Computed values

optB86b-vdW run on a 4-layer stack of GaS in AbbA CaaC AccA CaaC stacking, sites lettered from the bottom, anions in capitals (remark: not checked against measurements) finished: site-averaged electrostatic potential difference φ_2 − φ_1 (layers indexed bottom to top) = 22.2 mV, site-averaged electrostatic potential difference φ_3 − φ_2 (layers indexed bottom to top) = -0.3 mV, site-averaged electrostatic potential difference φ_4 − φ_3 (layers indexed bottom to top) = -7.5 mV
optB86b-vdW run on 4-layer GaSe with AbbA CaaC AbbA BccB stacking, registry given bottom first, anions in caps (remark: not checked against measurements) finished: site-averaged electrostatic potential difference φ_2 − φ_1 (layers indexed bottom to top) = 36.1 mV, site-averaged electrostatic potential difference φ_3 − φ_2 (layers indexed bottom to top) = -24.5 mV, site-averaged electrostatic potential difference φ_4 − φ_3 (layers indexed bottom to top) = -35.2 mV
r2SCAN+rVV10 run on a 6-layer stack of WS2 in AbA BcB AbA BcB CaC AbA stacking, sites lettered from the bottom, anions in capitals (remark: not checked against measurements) finished: site-averaged electrostatic potential difference φ_2 − φ_1 (layers indexed bottom to top) = -45.8 mV, Δne transferred upwards from layer 1 to layer 2 = 1.65 ×10¹² cm⁻², site-averaged electrostatic potential difference φ_3 − φ_2 (layers indexed bottom to top) = 54.7 mV, Δne transferred upwards from layer 2 to layer 3 = -1.74 ×10¹² cm⁻², site-averaged electrostatic potential difference φ_4 − φ_3 (layers indexed bottom to top) = -55.0 mV, Δne transferred upwards from layer 3 to layer 4 = 1.73 ×10¹² cm⁻²